DFT results

At the optB88-vdW//rev-vdW-DF2 level, the decomposition of surface-bound CH3OH to surface-bound CH3O and H on Mo(110) with 2.7 coadsorbed CH2CHCH2 per nm² (A = 1.12 nm²) (remark: the same calculation in rev-vdW-DF2 missed its lab check on clean surfaces' barriers; any barrier to entering the layer is left out) shows an apparent activation barrier, referenced to the gas-phase reactant of -0.40 eV.